Calculated properties

CsRbSiH6 (F-43m, cubic) by RPA@r2SCAN => E_mix (ref. Cs2SiH6 and Rb2SiH6, both Fm-3m) 6.252 meV atom⁻¹